| Compound | Space group | Case | Functional | Remark | ΔE$_{sub}$ [eV] |
|---|---|---|---|---|---|
| B1 Ca1 Pt3 | P-6m2 | substitutional Ga impurity at the B site, substituted fraction x = 1/6 | DFT-PBEsol | - | 0.09 |
| Ge1 Ir2 La1 Sn1 | P4/nmm | substitutional In impurity at the Ge site, substituted fraction x = 1/8 | PET-OMat-S (machine-learned potential) | - | 0.94 |
| Ge1 Ni2 | P-62m | substitutional Al impurity at the Ge site (site 1 of 2), substituted fraction x = 1/9 | r2SCAN+rVV10+SOC | - | -0.29 |
| Ba1 In9 Rh2 | P6/mmm | substitutional Pd impurity at the Rh site, substituted fraction x = 1/4 | DFT-r2SCAN | - | 0.44 |
| Ga3 P1 Sb2 | Pmm2 | substitutional As impurity at the Sb site (site 3 of 3), substituted fraction x = 1/8 | DFT-HSE06 | - | -0.32 |
| Hg1 S4 Te2 Zn5 | R3 | substitutional P impurity at the S site (site 1 of 2), substituted fraction x = 1/8 | DFT-HSE06 | doubtful: it includes the strain energy of another functional's geometry | 2.30 |
| Ni3AgIn2 | P-6m2 | Zn substituting for In (6-fold site), 1 in 12 | DFT-PBEsol | - | 0.54 |
| WRh3 | P63/mmc | Ir substituting for Rh, 1 in 18 | r2SCAN-L | doubtful: it includes the strain energy of another functional's geometry | -0.16 |
| C1 Ge3 Si4 | Pmm2 | substitutional Sn impurity at the C site, substituted fraction x = 1/4 | DFT (LDA) | doubtful: it includes the strain energy of another functional's geometry | -0.65 |
| Ag1 Cu1 Sn1 | F-43m | substitutional Pb impurity at the Ag site, substituted fraction x = 1/8 | DFT-HSE06 | - | 0.04 |
| Al1 In2 O6 Sc1 | C2/m | substitutional N impurity at the O site (3-fold site), substituted fraction x = 1/24 | DFT-HSE06 | - | 4.72 |
| Cs1 Cu4 S3 | P4/mmm | substitutional Co impurity at the Cu site, substituted fraction x = 1/16 | PET-OMat-S (machine-learned potential) | - | 0.26 |
| Ge3 Si1 | Pmc2$_{1}$ | substitutional Al impurity at the Ge site (site 3 of 3), substituted fraction x = 1/24 | PET-MAD-S 1.6 (machine-learned potential) | - | 0.24 |
| A15 Nb3Si | Pm-3n | As substituting for Si, 1 in 8 | DFT-HSE06 | - | -0.25 |
| Br1 F1 I1 La1 | R3m | substitutional S impurity at the I site, substituted fraction x = 1/7 | r2SCAN+D3(BJ) | - | 2.28 |
| Si8 Ta2 Ti1 Zr1 | Pmm2 | substitutional Nb impurity at the Ta site (site 2 of 2), substituted fraction x = 1/8 | DFT-HSE06 | doubtful: it includes the strain energy of another functional's geometry | -0.43 |
| SnPt2SSe5 | P3m1 | Te substituting for S, 1 in 4 | rev-vdW-DF2 | doubtful: it includes the strain energy of another functional's geometry | 0.20 |
| Ni2 Si2 Zr1 | I4/mmm | substitutional Li impurity at the Si site, substituted fraction x = 1/10 | DFT-HSE06 | - | 2.68 |
| Nb1 Te4 | C2/c | substitutional Pd impurity at the Nb site, substituted fraction x = 1/6 | DFT-r2SCAN | doubtful | 2.05 |
| Ge1 Sb2 Sc2 Te7 | P-3m1 | substitutional As impurity at the Te site (next to 3 Sc), substituted fraction x = 1/21 | rVV10 | doubtful | 1.14 |
| Ba1 Bi1 Cu1 | P-6m2 | substitutional Cd impurity at the Cu site, substituted fraction x = 1/8 | r2SCAN+SOC | - | 0.05 |
| C3 Mg2 | C2/m | substitutional Cd impurity at the Mg site, substituted fraction x = 1/24 | AM05 | doubtful: it includes the strain energy of another functional's geometry | 1.96 |
| B4 Ti3 | C2/m | substitutional C impurity at the B site (3-fold site), substituted fraction x = 1/20 | DFT-HSE06 | - | 0.89 |
| Ga2 N2 Ta1 Ti3 | P3m1 | substitutional Sn impurity at the Ga site (next to 6 Ga and 6 Ti), substituted fraction x = 1/8 | MACE-MPA-0 (machine-learned potential) | - | 0.38 |